First-principles data

We ran r²SCAN on BaCa3 (space group Pmmm) and found that its nearest neighbours (Ca–Ca) is 3.89 Å and its nearest neighbours (Ba–Ca) is 4.13 Å.
When Ni2CuSe3 (space group P21/m) is calculated with r²SCAN+rVV10, the nearest neighbours (Ni–Se) is 2.27 Å and the nearest neighbours (Cu–Se) is 2.36 Å.
When CuCaLi3N2 (space group Imma) is calculated with r²SCAN, the nearest neighbours (Cu–N) is 1.81 Å, the nearest neighbours (Li–N) is 1.90 Å and the nearest neighbours (Ca–N) is 2.47 Å.
We ran r²SCAN on ScTl2RbF6 (space group P21/c) and found that its nearest neighbours (Sc–F) is 2.02 Å, its nearest neighbours (Tl–F) is 2.73 Å and its nearest neighbours (Rb–F) is 2.74 Å.
When ScRbHBP2O9 (space group P-1) is calculated with r²SCAN, the nearest neighbours (H–O) is 0.97 Å, the nearest neighbours (B–O) is 1.45 Å, the nearest neighbours (P–O) is 1.51 Å, the nearest neighbours (Sc–O) is 2.06 Å and the nearest neighbours (Rb–O) is 2.89 Å.
We ran r²SCAN on Au8Pt (space group I4/mmm) and found that its nearest neighbours (Pt–Au) is 2.82 Å and its nearest neighbours (Au–Au) is 2.84 Å.
When RbInOSe (space group Pmc21) is calculated with r²SCAN+rVV10, the nearest neighbours (In–O) is 2.04 Å, the nearest neighbours (In–Se) is 2.61 Å and the nearest neighbours (Rb–O) is 2.81 Å.
When TlMnB2O6 (space group P-1) is calculated with r²SCAN+U, the nearest neighbours (B–O) is 1.37 Å, the nearest neighbours (Mn–O) is 1.94 Å and the nearest neighbours (Tl–O) is 2.16 Å.
We ran r²SCAN+rVV10 on BiLiNa2 (space group P63/mmc) and found that its nearest neighbours (Li–Bi) is 2.92 Å and its nearest neighbours (Na–Na) is 3.18 Å.
When CaSb2 (space group P21/m) is calculated with r²SCAN+rVV10, the nearest neighbours (Sb–Sb) is 2.92 Å and the nearest neighbours (Ca–Sb) is 3.25 Å.
When SrP2O6 (space group P21) is calculated with r²SCAN, the nearest neighbours (P–O) is 1.49 Å and the nearest neighbours (Sr–O) is 2.50 Å.
We ran r²SCAN+rVV10 on Nd4BI3Cl2 (space group C2/m) and found that its nearest neighbours (Nd–B) is 2.62 Å, its nearest neighbours (Nd–Cl) is 2.84 Å and its nearest neighbours (Nd–I) is 3.22 Å.
We ran r²SCAN+rVV10 on AgNaCsAs (space group P21/m) and found that its nearest neighbours (Ag–As) is 2.54 Å, its nearest neighbours (Na–As) is 2.96 Å and its nearest neighbours (Cs–As) is 3.60 Å.
We ran r²SCAN on CrFeCuSe4 (space group P4122) and found that its nearest neighbours (Cu–Se) is 2.37 Å, its nearest neighbours (Fe–Se) is 2.45 Å and its nearest neighbours (Cr–Se) is 2.52 Å.
We ran r²SCAN on IrYH6 (space group R-3m) and found that its nearest neighbours (Ir–H) is 1.64 Å and its nearest neighbours (Y–H) is 2.45 Å.
We ran r²SCAN+U on FeLi2O2 (space group C2/m) and found that its nearest neighbours (Li–O) is 1.92 Å and its nearest neighbours (Fe–O) is 2.02 Å.
When PtLa6Te2 (space group P-62m) is calculated with r²SCAN+rVV10, the nearest neighbours (La–Pt) is 2.98 Å and the nearest neighbours (La–Te) is 3.36 Å.
When Ca2Fr3At2Br5 (space group I4/mmm) is calculated with r²SCAN+rVV10, the nearest neighbours (Ca–Br) is 2.85 Å, the nearest neighbours (Ca–At) is 3.20 Å and the nearest neighbours (Fr–Br) is 3.87 Å.
When Sr3AuGe3 (space group C2/m) is calculated with r²SCAN, the nearest neighbours (Ge–Ge) is 2.45 Å, the nearest neighbours (Au–Ge) is 2.65 Å and the nearest neighbours (Sr–Ge) is 3.19 Å.
We ran r²SCAN on Zn2MgCa2 (space group Cmmm) and found that its nearest neighbours (Zn–Zn) is 2.59 Å, its nearest neighbours (Mg–Zn) is 2.97 Å and its nearest neighbours (Ca–Zn) is 3.12 Å.
When Sn2Pd6Ge (space group P-62m) is calculated with r²SCAN, the nearest neighbours (Pd–Ge) is 2.49 Å and the nearest neighbours (Pd–Sn) is 2.65 Å.
We ran r²SCAN on Li8SrCd4 (space group I4/mmm) and found that its nearest neighbours (Cd–Cd) is 2.84 Å, its nearest neighbours (Li–Cd) is 2.88 Å, its nearest neighbours (Li–Li) is 2.97 Å and its nearest neighbours (Li–Sr) is 3.51 Å.
We ran r²SCAN on Rh6YCaB4 (space group Pmmm) and found that its nearest neighbours (Rh–B) is 2.16 Å, its nearest neighbours (Ca–Ca) is 2.94 Å and its nearest neighbours (Y–Y) is 2.94 Å.
When Ag2Pt5Mn (space group I4/mmm) is calculated with r²SCAN, the nearest neighbours (Mn–Pt) is 2.74 Å, the nearest neighbours (Pt–Pt) is 2.74 Å and the nearest neighbours (Ag–Ag) is 2.79 Å.